Computed values

Calculations on orthorhombic SnGeSi2O8 (space group Cmmm, orthorhombic) with r²SCAN (remark: without LO-TO splitting) yield a highest phonon wavenumber at q = 0 (without LO–TO splitting) of 892 cm^-1.

Calculations on Ga2PSb (space group P-4m2) (on the lattice of In2PSb) with GGA-PBE (remark: without LO-TO splitting) yield a highest phonon wavenumber at q = 0 (without LO–TO splitting) of 231 cm^-1.